Calculated properties

With r²SCAN, we obtain for an O atom (bonded to 4 In; 4.00 Å from the defect) at an O vacancy (charge +2; the missing O was bonded to 3 In and 1 Ga; nearest metals In at 1.9 Å, In at 2.2 Å, Ga at 2.4 Å, In at 2.6 Å and In at 3.3 Å) in indium gallium oxide (amorphous, 3 In per 1 Ga) (remark: such values missed their lab check; a learned potential made the glass; the sign means little, as η is near 1) a NQCC C_Q for ¹⁷O of -2.38 MHz and a quadrupolar asymmetry parameter η_Q of 0.91.
With r²SCAN, we obtain for an O atom (bonded to 2 In and 1 Ga; 3.20 Å from the defect) at interstitial H (charge -1; as a hydroxyl; nearest metals In at 2.6 Å, In at 2.6 Å, In at 2.8 Å, In at 2.9 Å and In at 3.3 Å) in indium gallium oxide (amorphous, 2 In per 1 Ga) (remark: such values missed their lab check; a learned potential made the glass; metals trap two of the electrons, and in HSE06 such forms are almost never as stable as charge +1) a NQCC C_Q for ¹⁷O of 5.88 MHz and a quadrupolar asymmetry parameter η_Q of 0.49.
With r²SCAN, we obtain for an O atom (of a hydroxyl; neighbours Ga at 1.99 Å (which has 6 O), In at 2.21 Å (5 O), In at 2.51 Å (6 O); H at 0.982 Å; 0.98 Å from the defect) at interstitial H (charge +1; as a hydroxyl; nearest metals Ga at 2.4 Å, In at 2.6 Å, In at 2.7 Å, Zn at 2.8 Å and In at 3.0 Å) in amorphous oxide with a metal composition of In:Ga:Zn = 3:1:1 (remark: such values missed their lab check; a learned potential made the glass; the sign means little, as η is near 1) a NQCC C_Q for ¹⁷O of 5.32 MHz and a quadrupolar asymmetry parameter η_Q of 0.94.
With r²SCAN, we obtain for an O atom (bonded to 3 Ga at 1.86 to 1.92 Å) (the lower in coupling of 2 such) in amorphous Ga-Zn oxide (Ga:Zn = 5:1) (defect-free, quenched sample 3) (remark: such values missed their lab check; a learned potential made the glass) a NQCC C_Q for ¹⁷O of 4.15 MHz and a quadrupolar asymmetry parameter η_Q of 0.42.
With r²SCAN, we obtain for an O atom (bonded to 1 In, 2 Ga and 1 Zn; to 1 In, 1 Ga and 1 Zn without the defect; 3.36 Å from the defect) at an O vacancy with one H 3.1 Å away (charge -1; as H on metal; the missing O was bonded to 1 In, 2 Ga and 1 Zn; the metals nearest to the vacant site are Zn at 1.6 Å, In at 2.0 Å, Ga at 2.3 Å, In at 3.2 Å and Ga at 3.4 Å) in low-density amorphous structure of InGaZnO4 at 5.24 grams per cubic centimetre (remark: such values missed their lab check; a learned potential made the glass; it may ionize in a larger cell; metals trap two of the electrons, and in HSE06 such forms are almost never as stable as charge +1) a NQCC C_Q for ¹⁷O of -2.41 MHz and a quadrupolar asymmetry parameter η_Q of 0.47.
With LAK on r²SCAN geometries, we obtain for an O atom (bonded to 2 In and 1 Ga; to 2 In, 1 Ga and 1 Zn without the defect; 1.62 Å from the defect) at interstitial H (charge -1; as a hydroxyl; nearest metals Zn at 2.1 Å, Zn at 2.3 Å, Zn at 2.4 Å, In at 2.5 Å and In at 2.7 Å) in amorphous oxide with a metal composition of In:Ga:Zn = 2:1:3 (remark: such values missed their lab check; a learned potential made the glass; the structure isn't a minimum in HSE06; metals trap two of the electrons, and in HSE06 such forms are almost never as stable as charge +1; includes a lasting rearrangement of the glass) a NQCC C_Q for ¹⁷O of -3.65 MHz.
With LAK on r²SCAN geometries, we obtain for an O atom (bonded to 4 Zn; 3.78 Å from the defect) at interstitial H (charge +1; as a hydroxyl; nearest metals Zn at 2.4 Å, Zn at 2.6 Å, Zn at 3.1 Å, Ga at 3.1 Å and Zn at 3.1 Å) in gallium zinc oxide (amorphous, 1 Ga per 5 Zn) (remark: such values missed their lab check; a learned potential made the glass; the sign means little, as η is near 1) a NQCC C_Q for ¹⁷O of -1.54 MHz.
With HSE06 on r²SCAN geometries, we obtain for an O atom (bonded to 3 Ga; 2.84 Å from the defect) at an O vacancy holding one H (charge +1; as H on metal; the missing O was bonded to 1 In and 2 Ga; nearest metals Ga at 1.9 Å, Ga at 2.1 Å, In at 2.2 Å, Ga at 3.6 Å and Ga at 3.6 Å) in indium gallium oxide (amorphous, 1 In per 5 Ga) (remark: such values missed their lab check; a learned potential made the glass) a NQCC C_Q for ¹⁷O of 6.82 MHz.
Calculations on an O atom (bonded to 3 In and 1 Zn at 2.01 to 2.26 Å) in amorphous oxide with a metal composition of In:Ga:Zn = 3:2:1 (defect-free, quenched sample 6) with r²SCAN (remark: such values missed their lab check; a learned potential made the glass) yield a NQCC C_Q for ¹⁷O of 2.66 MHz and a quadrupolar asymmetry parameter η_Q of 0.57.
With r²SCAN, we obtain for an O atom (bonded to 1 In, 1 Ga and 1 Zn; 2.75 Å from the defect) at an O vacancy (charge +2; the missing O was bonded to 1 Ga and 3 Zn; nearest metals Zn at 2.2 Å, Zn at 2.3 Å, Zn at 2.3 Å, Ga at 2.7 Å and Zn at 3.2 Å) in amorphous oxide with a metal composition of In:Ga:Zn = 1:1:2 (remark: such values missed their lab check; a learned potential made the glass) a NQCC C_Q for ¹⁷O of 3.25 MHz and a quadrupolar asymmetry parameter η_Q of 0.67.
With LAK on r²SCAN geometries, we obtain for an O atom (bonded to 2 In and 1 Zn; to 3 In and 2 Zn without the defect; 3.47 Å from the defect) at an O vacancy holding one H (charge +1; as H on metal; the missing O was bonded to 3 In and 2 Zn; nearest metals Zn at 1.9 Å, In at 2.1 Å, In at 2.5 Å, In at 2.7 Å and Zn at 2.7 Å) in indium zinc oxide (amorphous, 1 In per 2 Zn) (remark: such values missed their lab check; a learned potential made the glass) a NQCC C_Q for ¹⁷O of 2.32 MHz.
With LAK on r²SCAN geometries, we obtain for an O atom (bonded to 3 In and 1 Zn; 2.78 Å from the defect) (the higher in coupling of 2 such) at an O vacancy (charge 0; the missing O was bonded to 3 In; nearest metals In at 1.5 Å, In at 1.9 Å, In at 2.7 Å, In at 2.8 Å and Zn at 2.9 Å) in indium zinc oxide (amorphous, 5 In per 1 Zn) (remark: such values missed their lab check; a learned potential made the glass) a NQCC C_Q for ¹⁷O of 2.74 MHz.
Calculations on an O atom (bonded to 1 Ga and 2 Zn; 3.09 Å from the defect) at interstitial H (charge -1; as H on metal; nearest metals Zn at 1.6 Å, Zn at 1.7 Å, Ga at 3.0 Å, Ga at 3.1 Å and Zn at 3.6 Å) in amorphous oxide with a metal composition of In:Ga:Zn = 1:1:4 with r²SCAN (remark: such values missed their lab check; a learned potential made the glass; usually not the lowest form at this charge) yield a NQCC C_Q for ¹⁷O of 4.48 MHz and a quadrupolar asymmetry parameter η_Q of 0.20.
With HSE06 on r²SCAN geometries, we obtain for an O atom (bonded to 1 In and 2 Ga at 1.83 to 2.16 Å) (the lower in coupling of 2 such) in indium gallium oxide (amorphous, 1 In per 2 Ga) (defect-free, quenched sample 6) (remark: such values missed their lab check; a learned potential made the glass; the sign means little, as η is near 1) a NQCC C_Q for ¹⁷O of 3.80 MHz.
With HSE06 on r²SCAN geometries, we obtain for an O atom (bonded to 3 In and 1 Ga; 3.13 Å from the defect) at an O vacancy holding one H (charge +1; as H on metal; the missing O was bonded to 2 In and 1 Ga; nearest metals Ga at 1.7 Å, In at 2.2 Å, In at 2.3 Å, In at 3.6 Å and In at 3.7 Å) in indium gallium oxide (amorphous, 1 In per 1 Ga) (remark: such values missed their lab check; a learned potential made the glass) a NQCC C_Q for ¹⁷O of 1.46 MHz.
With HSE06 on r²SCAN geometries, we obtain for an O atom (bonded to 2 Ga and 1 Zn at 1.84 to 1.99 Å) (the higher in coupling of 2 such) in gallium zinc oxide (amorphous, 2 Ga per 1 Zn) (defect-free, quenched sample 4) (remark: such values missed their lab check; a learned potential made the glass) a NQCC C_Q for ¹⁷O of 5.29 MHz.